formula; symmetry; case; theory; remark; result
Rh2O3(II)-type iron(III) oxide; -; Si_O center (site 1 of 2), substituted fraction x = 1/24; r2SCAN; -; "net spin moment of the cell 70 μB; largest spin moment on one atom 3.935 μB"
Hf4Se; I-42d; (1 0 0) slab, 8.2 Å thick; PBEsol; -; surface energy 1.6 J/m²
Ba2SrCaO4; P4/mmm; -; SCAN+rVV10; -; mean electron mass 0.52 electron masses
PtPd3Bi8; R-3; -; r²SCAN+SOC; doubtful: it includes the strain energy of another functional's geometry; energy of formation -0.2 eV per atom